Calculated properties

Task: estimate the SevenNet-l3i5 (machine-learned potential) result for Zr3O2 [R-3c, rhombohedral].
Answer: volume 14.6 Å³/atom

Task: estimate the hybrid DFT (HSE06) result for TiNiCuAl [Imm2, orthorhombic].
Answer: volume 13.0 Å³/atom